Computed values

We ran DFT (r2SCAN) on a (111)-oriented surface of pyrochlore Cd2Nb2O7 (remark: may be polar) and found that its specific surface energy is 1.75 J/m².
When a (331)-oriented surface of Mg3Rh2Al (Fd-3m, cubic) is calculated with DFT (r2SCAN), the specific surface energy is 1.45 J/m².
We ran DFT (r2SCAN) on the (0001) surface of BaSrLa8Si6O26 (P3) (remark: may be polar) and found that its specific surface energy is 1.72 J/m².
We ran DFT (r2SCAN) on a (100)-oriented surface of cubic ZrN and found that its specific surface energy is 1.58 J/m².
We ran r2SCAN+rVV10 on the (11-1) surface of Pb7ZnTi12O32 (Cm) and found that its specific surface energy is 0.86 J/m².
We ran r2SCAN+rVV10 on a (100)-oriented surface of ordered CdTe0.25Se0.75 (Pmm2, orthorhombic) and found that its specific surface energy is 0.44 J/m².
When the (001) surface of Be2AsN3 (Cmc21) is calculated with DFT (r2SCAN) (remark: may be polar), the specific surface energy is 2.13 J/m².
We ran DFT (r2SCAN) on a (31-1)-oriented surface of Nb5In (C2/m, monoclinic) and found that its specific surface energy is 2.15 J/m².
We ran r2SCAN+rVV10 on the (100) surface of Ag2HgSnSe3S (P1) and found that its specific surface energy is 0.44 J/m².
We ran r2SCAN+rVV10 on a (310)-oriented surface of Y2MgSe4 spinel and found that its specific surface energy is 0.77 J/m².
We ran r2SCAN+rVV10 on the (0001) surface of NdAgSn (P63mc) and found that its specific surface energy is 1.34 J/m².
We ran r2SCAN+rVV10 on a (112)-oriented surface of LiReO2F4 (P-42_1m, tetragonal) and found that its specific surface energy is 0.26 J/m².